Calculated properties

[hybrid DFT (HSE06)] rutile (titanium(IV) oxide), ruthenium substitutional on titanium, total magnetic moment 3 μB for q = +1 and 2 μB for q = 0, metastable configuration at q = +1 (remark: depends on the cell's size): donor level (1+/0) above Ev = 1.58 eV, donor level (1+/0) below Ec = 1.84 eV
[DD-r2SCAN] monoclinic hafnium(IV) oxide (space group P2_1/c, no. 14), carbon–tin complex (C_O–Sn_Hf), O site type: 4 × Hf at mean 2.20 Å, spin polarization 1 μB at q = -1 and 0 μB at q = -2 (remark: one charge is never the lowest (negative U)): double acceptor level (1-/2-) above Ev = 3.56 eV, double acceptor level (1-/2-) below Ec = 3.02 eV
[G₀W₀@r2SCAN + r2SCAN relaxation energies] Al7BN8 (space group Cm, no. 8), scandium substitutional on aluminum, alloy with ordered site occupancy, 4b crystallographic site with 4 adjacent nitrogen atoms, 1.90 Å away on average (remark: less sure for a partly filled d or f shell; a charge may not be stable; the carriers may be the host's own; the host's gap may be too narrow; not converged with the cell's size; not checked against measurements): double acceptor level (1-/2-) above Ev = 5.12 eV
[hybrid DFT (HSE06)] elemental silicon, gold–manganese complex (Au_Si–Mn_i), total spin moment of 4 μB in the 0 charge state and 5 μB in the -1 charge state: acceptor level (0/1-) above Ev = 0.82 eV, acceptor level (0/1-) below Ec = 0.32 eV